DFT (PBEsol) run on germanium, Ta interstitial migration, path: the lowest for long-range travel, charge +2 (remark: the same calculation in r2SCAN missed its lab check) finished: migration volume (positive if pressure raises the barrier) = 15.4 Å³, slope of the migration barrier with tensile biaxial strain in the (001) plane = -76 meV/%, slope of the migration barrier with tensile strain under uniaxial stress along [110] (minimum over orientations) = -50 meV/%, slope of the migration barrier with tensile strain under uniaxial stress along [110] (maximum over orientations) = -24 meV/%
HSE06 hybrid DFT run on monoclinic hafnium(IV) oxide, Ti interstitial migration, path: the lowest for long-range travel along one line, charge +4 (remark: a rival form or path lies close; not checked against measurements) finished: migration volume (positive if pressure raises the barrier) = 7.9 Å³, slope of the migration barrier with tensile biaxial strain in the (001) plane = 6 meV/%, slope of the migration barrier with tensile strain under uniaxial stress along [100] = -70 meV/%
r2SCAN meta-GGA run on rutile SnO2 in P42/mnm, N migration by the vacancy mechanism, path: the lowest for long-range travel along one line, on O's site, paired with a vacancy of O, charge +1 (remark: a rival form or path lies close; not checked against measurements) finished: migration volume (positive if pressure raises the barrier) = -1.5 Å³, slope of the migration barrier with tensile biaxial strain in the (001) plane = 65 meV/%, slope of the migration barrier with tensile strain under uniaxial stress along [100] (minimum over orientations) = -48 meV/%, slope of the migration barrier with tensile strain under uniaxial stress along [100] (maximum over orientations) = 74 meV/%
r2SCAN meta-GGA run on elemental silicon, Ni interstitial migration, path: the lowest for long-range travel, charge 0 (remark: a rival form or path lies close; this method missed its lab check) finished: migration volume (positive if pressure raises the barrier) = -4.2 Å³, slope of the migration barrier with tensile biaxial strain in the (001) plane (minimum over orientations) = 30 meV/%, slope of the migration barrier with tensile biaxial strain in the (001) plane (maximum over orientations) = 35 meV/%, slope of the migration barrier with tensile strain under uniaxial stress along [110] (minimum over orientations) = 11 meV/%, slope of the migration barrier with tensile strain under uniaxial stress along [110] (maximum over orientations) = 22 meV/%
DD-r2SCAN run on 4H-carborundum, migration of the As(Si)–V(Si) pair, path: the lowest for long-range travel within one plane, charge -2 (remark: a rival form or path lies close; not checked against measurements) finished: migration volume (positive if pressure raises the barrier) = -2.0 Å³
HSE06 hybrid DFT run on diamond (carbon), vanadium interstitial migration, path: the lowest for long-range travel, charge 0 (remark: a rival form or path lies close; the same calculation in r2SCAN missed its lab check) finished: migration volume (positive if pressure raises the barrier) = 0.5 Å³, slope of the migration barrier with tensile biaxial strain in the (001) plane = -27 meV/%, slope of the migration barrier with tensile strain under uniaxial stress along [110] (minimum over orientations) = -240 meV/%, slope of the migration barrier with tensile strain under uniaxial stress along [110] (maximum over orientations) = 213 meV/%
DFT (PBEsol) run on baddeleyite (zirconium(IV) oxide), migration of the S(O)–V(O) pair, path: the lowest for long-range travel within one plane, charge +2 (remark: a rival form or path lies close; not checked against measurements) finished: migration volume (positive if pressure raises the barrier) = 2.2 Å³, slope of the migration barrier with tensile biaxial strain in the (001) plane = 4 meV/%, slope of the migration barrier with tensile strain under uniaxial stress along [100] = 53 meV/%
r2SCAN meta-GGA run on copper, vacancy-mediated vanadium diffusion on the Cu sublattice, path: the lowest for long-range travel (remark: the same calculation in PBEsol missed its lab check) finished: migration volume (positive if pressure raises the barrier) = 1.7 Å³, slope of the migration barrier with tensile biaxial strain in the (111) plane (minimum over orientations) = -28 meV/%, slope of the migration barrier with tensile biaxial strain in the (111) plane (maximum over orientations) = -17 meV/%, slope of the migration barrier with tensile strain under uniaxial stress along [100] (minimum over orientations) = -62 meV/%, slope of the migration barrier with tensile strain under uniaxial stress along [100] (maximum over orientations) = 37 meV/%
DFT (PBEsol) run on beta-gallium sesquioxide, Pd interstitial migration, path: the lowest for long-range travel along one line, charge +2 (remark: a rival form or path lies close; not checked against measurements) finished: migration volume (positive if pressure raises the barrier) = 3.0 Å³, slope of the migration barrier with tensile biaxial strain in the (001) plane = -111 meV/%, slope of the migration barrier with tensile strain under uniaxial stress along [100] = -46 meV/%
r2SCAN meta-GGA run on rutile germanium(IV) oxide, migration of the N(O)–V(O) pair, path: the lowest for long-range travel, charge +1 (remark: a rival form or path lies close; not checked against measurements) finished: migration volume (positive if pressure raises the barrier) = 0.2 Å³, slope of the migration barrier with tensile biaxial strain in the (001) plane = 41 meV/%, slope of the migration barrier with tensile strain under uniaxial stress along [100] (minimum over orientations) = -43 meV/%, slope of the migration barrier with tensile strain under uniaxial stress along [100] (maximum over orientations) = 64 meV/%
RPBE run on Al in Fm-3m, Mn migration by the vacancy mechanism, path: the lowest for long-range travel, on Al's site, paired with a vacancy of Al (remark: a rival form or path lies close; the same calculation in PBEsol missed its lab check) finished: migration volume (positive if pressure raises the barrier) = 7.4 Å³, slope of the migration barrier with tensile biaxial strain in the (111) plane (minimum over orientations) = -57 meV/%, slope of the migration barrier with tensile biaxial strain in the (111) plane (maximum over orientations) = -18 meV/%, slope of the migration barrier with tensile strain under uniaxial stress along [100] (minimum over orientations) = -58 meV/%, slope of the migration barrier with tensile strain under uniaxial stress along [100] (maximum over orientations) = 14 meV/%
r2SCAN meta-GGA run on α-quartz silicon(IV) oxide in #154, migration of the N(O)–V(O) pair, path: the lowest for long-range travel along one line, charge -1 (remark: a rival form or path lies close; not checked against measurements) finished: migration volume (positive if pressure raises the barrier) = -7.2 Å³, slope of the migration barrier with tensile biaxial strain in the (001) plane = 87 meV/%, slope of the migration barrier with tensile strain under uniaxial stress along [100] (minimum over orientations) = -16 meV/%, slope of the migration barrier with tensile strain under uniaxial stress along [100] (maximum over orientations) = 127 meV/%
DFT (PBEsol) run on Au in Fm-3m, N migration by the interstitial mechanism, path: the lowest for long-range travel (remark: this method missed its lab check) finished: migration volume (positive if pressure raises the barrier) = -0.1 Å³, slope of the migration barrier with tensile biaxial strain in the (111) plane (minimum over orientations) = -60 meV/%, slope of the migration barrier with tensile biaxial strain in the (111) plane (maximum over orientations) = 21 meV/%, slope of the migration barrier with tensile strain under uniaxial stress along [100] = 0 meV/%
DFT (PBEsol) run on bixbyite diindium trioxide in #206, B interstitial migration, path: the lowest for long-range travel, charge +3 (remark: a rival form or path lies close; not checked against measurements) finished: migration volume (positive if pressure raises the barrier) = -2.1 Å³, slope of the migration barrier with tensile biaxial strain in the (001) plane (minimum over orientations) = -71 meV/%, slope of the migration barrier with tensile biaxial strain in the (001) plane (maximum over orientations) = 82 meV/%, slope of the migration barrier with tensile strain under uniaxial stress along [110] (minimum over orientations) = -45 meV/%, slope of the migration barrier with tensile strain under uniaxial stress along [110] (maximum over orientations) = 101 meV/%
DFT (PBEsol) run on MgO in Fm-3m, Cl migration by the vacancy mechanism, path: the lowest for long-range travel, on O's site, paired with a vacancy of O, charge +3 (remark: a rival form or path lies close; an unconfirmed saddle; not checked against measurements) finished: migration volume (positive if pressure raises the barrier) = 4.9 Å³, slope of the migration barrier with tensile biaxial strain in the (001) plane (minimum over orientations) = -119 meV/%, slope of the migration barrier with tensile biaxial strain in the (001) plane (maximum over orientations) = -41 meV/%, slope of the migration barrier with tensile strain under uniaxial stress along [110] (minimum over orientations) = -163 meV/%, slope of the migration barrier with tensile strain under uniaxial stress along [110] (maximum over orientations) = 51 meV/%
r2SCAN meta-GGA run on B31 nickel monosilicide, migration of the Co(Ni)–V(Ni) pair, path: the lowest for long-range travel along one line (remark: a rival form or path lies close; not checked against measurements) finished: migration volume (positive if pressure raises the barrier) = 3.1 Å³, slope of the migration barrier with tensile biaxial strain in the (001) plane = -148 meV/%, slope of the migration barrier with tensile strain under uniaxial stress along [100] = -37 meV/%
DFT (PBEsol) run on cubic Sc2O3 in Ia-3, C migration by the interstitial mechanism, path: the lowest for long-range travel, charge +4 (remark: a rival form or path lies close; not checked against measurements) finished: migration volume (positive if pressure raises the barrier) = -1.2 Å³, slope of the migration barrier with tensile biaxial strain in the (001) plane (minimum over orientations) = -84 meV/%, slope of the migration barrier with tensile biaxial strain in the (001) plane (maximum over orientations) = 74 meV/%, slope of the migration barrier with tensile strain under uniaxial stress along [110] (minimum over orientations) = -45 meV/%, slope of the migration barrier with tensile strain under uniaxial stress along [110] (maximum over orientations) = 78 meV/%
r2SCAN meta-GGA run on gallium monoarsenide, N interstitial migration, path: the lowest for long-range travel, charge 0 (remark: this method missed its lab check) finished: migration volume (positive if pressure raises the barrier) = 1.5 Å³, slope of the migration barrier with tensile biaxial strain in the (001) plane (minimum over orientations) = -50 meV/%, slope of the migration barrier with tensile biaxial strain in the (001) plane (maximum over orientations) = 77 meV/%, slope of the migration barrier with tensile strain under uniaxial stress along [110] (minimum over orientations) = -32 meV/%, slope of the migration barrier with tensile strain under uniaxial stress along [110] (maximum over orientations) = 43 meV/%
RPBE run on C54 TiSi2 in Fddd, Sn migration by the vacancy mechanism, path: the lowest for long-range travel along one line, on Ti's site, paired with a vacancy of Ti (remark: a rival form or path lies close; not checked against measurements) finished: migration volume (positive if pressure raises the barrier) = 9.8 Å³, slope of the migration barrier with tensile biaxial strain in the (001) plane = -154 meV/%, slope of the migration barrier with tensile strain under uniaxial stress along [100] = -70 meV/%
r2SCAN meta-GGA run on hexagonal lanthanum sesquioxide, migration of the Fe(La)–V(La) pair, path: the lowest for long-range travel within one plane, charge -3 (remark: a rival form or path lies close; not checked against measurements) finished: migration volume (positive if pressure raises the barrier) = 6.2 Å³
RPBE run on iridium, migration of the Mn(Ir)–V(Ir) pair, path: the lowest for long-range travel (remark: a rival form or path lies close; the same calculation in PBEsol missed its lab check) finished: migration volume (positive if pressure raises the barrier) = 2.4 Å³, slope of the migration barrier with tensile biaxial strain in the (111) plane (minimum over orientations) = -121 meV/%, slope of the migration barrier with tensile biaxial strain in the (111) plane (maximum over orientations) = -48 meV/%, slope of the migration barrier with tensile strain under uniaxial stress along [100] (minimum over orientations) = -134 meV/%, slope of the migration barrier with tensile strain under uniaxial stress along [100] (maximum over orientations) = 34 meV/%
RPBE run on alpha-Ti in P63/mmc, Cu migration by the vacancy mechanism, path: the lowest for long-range travel within one plane, on Ti's site, paired with a vacancy of Ti (remark: a rival form or path lies close; the same calculation in PBEsol missed its lab check) finished: migration volume (positive if pressure raises the barrier) = 2.6 Å³, slope of the migration barrier with tensile biaxial strain in the (001) plane = -56 meV/%, slope of the migration barrier with tensile strain under uniaxial stress along [100] (minimum over orientations) = -41 meV/%, slope of the migration barrier with tensile strain under uniaxial stress along [100] (maximum over orientations) = 31 meV/%
HSE06 hybrid DFT run on anatase titanium(IV) oxide, F interstitial migration, path: the lowest for long-range travel within one plane, charge +1 (remark: a rival form or path lies close; not checked against measurements) finished: migration volume (positive if pressure raises the barrier) = 1.0 Å³, slope of the migration barrier with tensile biaxial strain in the (001) plane = -51 meV/%, slope of the migration barrier with tensile strain under uniaxial stress along [100] (minimum over orientations) = -35 meV/%, slope of the migration barrier with tensile strain under uniaxial stress along [100] (maximum over orientations) = -5 meV/%
RPBE run on W in Im-3m, Sn migration by the vacancy mechanism, path: the lowest for long-range travel, on W's site, paired with a vacancy of W (remark: the same calculation in PBEsol missed its lab check) finished: migration volume (positive if pressure raises the barrier) = 1.0 Å³, slope of the migration barrier with tensile biaxial strain in the (110) plane (minimum over orientations) = -81 meV/%, slope of the migration barrier with tensile biaxial strain in the (110) plane (maximum over orientations) = 61 meV/%, slope of the migration barrier with tensile strain under uniaxial stress along [100] (minimum over orientations) = -16 meV/%, slope of the migration barrier with tensile strain under uniaxial stress along [100] (maximum over orientations) = 8 meV/%
r2SCAN meta-GGA run on zinc-blende SiGe, Au interstitial migration, an ordered alloy, path: the lowest for long-range travel, charge -1 (remark: a rival form or path lies close; not checked against measurements) finished: migration volume (positive if pressure raises the barrier) = 0.6 Å³, slope of the migration barrier with tensile biaxial strain in the (001) plane = -4 meV/%, slope of the migration barrier with tensile strain under uniaxial stress along [110] (minimum over orientations) = -59 meV/%, slope of the migration barrier with tensile strain under uniaxial stress along [110] (maximum over orientations) = 56 meV/%
r2SCAN meta-GGA run on InGaZnO4 in P2/m, Ge migration by the interstitial mechanism, with its cations ordered, path: the lowest for long-range travel along one line, charge +2 (remark: a rival form or path lies close; not checked against measurements) finished: migration volume (positive if pressure raises the barrier) = 2.6 Å³, slope of the migration barrier with tensile biaxial strain in the (001) plane = -15 meV/%, slope of the migration barrier with tensile strain under uniaxial stress along [100] = -16 meV/%